MgBe2ZnSe2S2 (P2, monoclinic) by r2SCAN+D3(BJ)-ATM → static dielectric constant 8.0
TiSi3C4 (Pmm2, orthorhombic), +1% biaxial strain in (001), no Poisson relaxation by r2SCAN+D3(BJ)-ATM → static dielectric constant 13.9
Bi2SiO5 (Cmc21), -2% uniaxial strain along [100] by r2SCAN → static dielectric constant 35.0 [observed: unstrained Bi2SiO5 (orthorhombic, Cmc21): static permittivity 30]
Sr2TaNO3 (Cmcm), -1.2% biaxial strain in the (010) plane by PBEsol (remark: doubtful) → static dielectric constant 83.8
ZnS (zinc(II) sulfide) (P6_3mc, hexagonal) by r2SCAN → static dielectric constant 8.5 [observed: ZnS (sphalerite, F-43m): static permittivity 8]
Cs2KRbAu2P2 (Pm, monoclinic) by r2SCAN (remark: doubtful) → static dielectric constant 14.1
Li2Pb2Se3 (C2/m, monoclinic) by PBEsol (remark: doubtful) → static dielectric constant 39.0
Ga4AlP3As2 (R3m, rhombohedral) by r2SCAN → static dielectric constant 11.6